Computed values

wurtzite gallium nitride, P at the N position (P_N), charge +1, spin 1/2, about C1 symmetry, nucleus: Ga with 3 N at 1.93 Å and 1 P at 2.23 Å, 2.23 Å from the atom with the most spin by DD-PBE0 on HSE06 geometries (remark: the isotropic part lacks core polarization) → isotropic hyperfine parameter a(⁶⁹Ga) -43.9 MHz, anisotropic part (A∥ − a_iso)/2 of the ⁶⁹Ga hyperfine interaction -1.59 MHz
IGZO [P2/m], O self-interstitial (O_i), Ga and Zn ordered in rows, charge +1, spin 1/2, about Cs symmetry, nucleus: Ga with 5 O at 1.87 to 2.04 Å, 2.04 Å from the atom with the most spin by PBEsol on HSE06 geometries (remark: the state is in doubt; the isotropic part lacks core polarization) → isotropic hyperfine parameter a(⁶⁹Ga) -16.3 MHz, anisotropic part (A∥ − a_iso)/2 of the ⁶⁹Ga hyperfine interaction -0.36 MHz
β-gallium oxide, Ga-site vacancy (V_Ga), charge +1, spin 1, on the Ga site with 4 O at a mean 1.84 Å, about C1 symmetry, nucleus: Ga with 5 O at 1.88 to 2.05 Å, part of the defect, 3.5 Å from the atom with the most spin by r2SCAN on HSE06 geometries (remark: a lower, rearranged state exists; the state is in doubt; the isotropic part lacks core polarization; in a test radical the isotropic part was over 25% off the all-electron value) → isotropic hyperfine parameter a(⁶⁹Ga) -4.44 MHz, anisotropic part (A∥ − a_iso)/2 of the ⁶⁹Ga hyperfine interaction 0.36 MHz
zinc-blende GaAs [F-43m], vacancy of As, charge +2, spin 1/2, about C3v symmetry, nucleus: Ga with 3 As at 2.40 Å, 4.5 Å from the atom with the most spin by r2SCAN on HSE06 geometries (remark: this charge is never the stable one; the isotropic part lacks core polarization; in a test radical the isotropic part was over 25% off the all-electron value) → isotropic hyperfine parameter a(⁶⁹Ga) 20.7 MHz, anisotropic part (A∥ − a_iso)/2 of the ⁶⁹Ga hyperfine interaction 14.1 MHz